DFT results

InGa2Se2 (space group R3m); LDA (remark: without LO-TO splitting); top zone-centre optical mode 168 cm⁻¹
AuBSe2 (space group I-42d); PBEsol (remark: without LO-TO splitting); top zone-centre optical mode 556 cm⁻¹
Ba2CaSbBr2Cl (space group P4/mmm); r²SCAN (remark: without LO-TO splitting); top zone-centre optical mode 152 cm⁻¹
In2B4N3P3 (space group C222); PBEsol (remark: without LO-TO splitting); top zone-centre optical mode 1015 cm⁻¹
Rb4BiAsSb4 (space group Fmm2); PBEsol (remark: doubtful: it relaxed to a cell whose proportions differ from the given one's by over 8%; without LO-TO splitting); top zone-centre optical mode 220 cm⁻¹
Cs2KMoI6 (space group Fm-3m); PBEsol (remark: without LO-TO splitting); top zone-centre optical mode 192 cm⁻¹
C2BrNO (space group P-1); r2SCAN+D3(BJ) (remark: without LO-TO splitting); top zone-centre optical mode 2292 cm⁻¹
Hg4LaCd (space group P4/mmm), on the lattice of Mg4LaCd; PBEsol (remark: without LO-TO splitting); top zone-centre optical mode 107 cm⁻¹
Li2TlPO4 (space group I-42m); PBEsol (remark: without LO-TO splitting); top zone-centre optical mode 960 cm⁻¹
ordered Ca2Si0.5Ge0.5 (space group R-3m); r²SCAN (remark: without LO-TO splitting); top zone-centre optical mode 237 cm⁻¹
Ruddlesden-Popper Ba2SnO4 (space group I4/mmm), shear strain of +3% between the [001] and [100] directions; HSE06 (remark: without LO-TO splitting); top zone-centre optical mode 607 cm⁻¹
Cs2LiTlCl6 (space group Fm-3m), +0.5% biaxial strain in the (001) plane; PBEsol (remark: without LO-TO splitting); top zone-centre optical mode 260 cm⁻¹